formula, symmetry, system, theory, ionization energy [eV]
M'-type YbTaO4, -, "(001) surface, terminated by half a layer of O, with O, YbTa, O and 2 O beneath, from the bulk band edges", r²SCAN, 7.84
HgZn2Te3, Cc, "(010) surface, ending in HgZnTe2 over Te, from the bulk band edges", r2SCAN+rVV10, 5.28
PKU-5 (Al4B6O15), -, "(11-20) surface, ending in O over B, from the bulk band edges", HSE06, 9.33
columbite-type ZnV2O6, -, "(010) surface, terminated by 2 O, with 4 O beneath, from the bulk band edges", r²SCAN, 8.69
Zn3(AsO4)2, P21/c, "(001) surface, ending in half a plane of Zn over O, from the bulk band edges", r²SCAN, 7.36
beta-Na2ThF6, -, "(01-11) surface, terminated by half a layer of F, with F and F beneath, from the bulk band edges", HSE06, 10.68
Ba5Sb3F, I4/mcm, "(001) surface, terminated by half a layer of SbF, with 2 Ba beneath, from the bulk band edges", HSE06, 3.77
Cs3Zr7BCl20, R-3c, "(0001) surface, terminated by 5 Cl (out of ZrCl12), with 3 Zr, Cs3BCl6, Cl, 3 Zr and ZrCl12 beneath, from the bulk band edges", r2SCAN+rVV10, 5.52
La4Al2O9, P2_1/c, "(011) surface, O-terminated, with O and 2 Al beneath, from the bulk band edges", r²SCAN, 5.77
Ba2Cu2CoO2S2, I4/mmm, "(101) surface, terminated by half a layer of Ba, with Cu beneath, from the bulk band edges", HSE06, 4.09
Ni2TiO4, Fd-3m, "(100) surface, terminated by half a layer of Ni2O4, with Ti beneath, from the bulk band edges", r2SCAN+U, 7.01
rock-salt MgSe, Fm-3m, "(311) surface, ending in half a plane of Mg over Se, from the bulk band edges", HSE06, 5.39
VWO4, I4_1md, "(100) surface, O-terminated, with VWO2 beneath, from the bulk band edges", HSE06, 5.34
Ba2LaTaO6, P21/c, "(001) surface, ending in O over 2 Ba, from the bulk band edges", r²SCAN, 4.01
Ca3ZnO4, P4/mmm, "(111) surface, CaO-terminated, with CaO and ZnO beneath, from the bulk band edges", r²SCAN, 4.14
BaSi6ON8, Imm2, "(110) surface, terminated by half a layer of Ba, with N beneath, from the bulk band edges", r²SCAN, 5.02